aminated monoclinic HfO₂(001) slab (bridging NH₂: 3.8 nm⁻², bridging OH: 3.8 nm⁻²) with 7.6 HCl nm⁻² adsorbed, cell area 1.05 nm² by r2SCAN+rVV10 (remark: a rebuilt layer, which a real surface needn't reach; from a provisional projection; the starting surface has a lower form) → back-bond strength as mean ICOHP before modification, N–Hf bonds that stay intact at surface N bonding to 1 added H -4.45 eV, mean ICOHP of the intact N–Hf back bonds after modification, for surface N bonded to 1 added H -3.26 eV